DFT results

* amorphous oxide of Ga and Zn in the atomic ratio 2:1, O atom (bonded to 1 Ga and 2 Zn at 1.84 to 1.97 Å), sample 8, generated by quenching, no defect introduced: LAK on r²SCAN geometries (remark: such values missed their lab check; a learned potential made the glass) ¹⁷O QCC (C_Q) 3.38 MHz